First-principles data

According to r2SCAN+U fit to orders, Monte Carlo, trilithium hexafluoroferrate (#146) (transition: Néel) has a Néel temperature T<sub>N</sub> from a fit to the energies of magnetic orderings of 2 K.